* ThLi$_5$O$_5$ (No. 12): r2SCAN meta-GGA Bader volume averaged over Li sites 3.5 Å3, Bader volume averaged over Th sites 17.3 Å3, Bader volume averaged over O sites 19.4 Å3
* Rb$_8$O$_3$F$_2$ (No. 12): r2SCAN+rVV10 energy separation between the two highest valence bands 0.00 eV